SnO2 [Fd-3m, cubic], uniaxial strain ε = -3.6% along [110] by rigid-ion Morse (force field) => E(ε) − E(0) 10.08 meV/atom, σ (uniaxial, tension positive) -6.013 GPa
W3Au [Pm-3n, cubic], uniaxial strain ε = +0.8% along [111] by AM05 => E(ε) − E(0) 0.338 meV/atom, σ (uniaxial, tension positive) 1.040 GPa